Calculated properties

At the r2SCAN molecular dynamics level, the recoil ejection of F from the surface of initially bare W(110), then modified (added F: 10.6 per nm²) (kick along the outward normal to the F atom, which has 2 F-W bonds to the surface and is outermost, 0.85 nm² cell at 0 K, one trajectory after a recoil of 5.636 eV) shows a restoring force on F at 7.4 fs of 3.35 eV/Å, a restoring force on F at 16.26 fs of 2.73 eV/Å, a restoring force on F at 25.55 fs of 1.81 eV/Å, a restoring force on F at 39.61 fs of 0.74 eV/Å and a restoring force on F at 56.31 fs of 0.20 eV/Å.
According to HSE06 on r2SCAN geometries, an O atom (bonded to 1 Ga and 3 Zn; 3.30 Å from the defect) at an O vacancy (charge +2; the missing O was bonded to 4 Zn; nearest metals Zn at 2.1 Å, Zn at 2.4 Å, Zn at 2.5 Å, Zn at 2.9 Å and Ga at 3.0 Å) in amorphous Ga-Zn oxide (Ga:Zn = 1:2) (remark: such values missed their lab check; a learned potential made the glass; includes a lasting rearrangement of the glass) has a ¹⁷O C_Q of 1.86 MHz.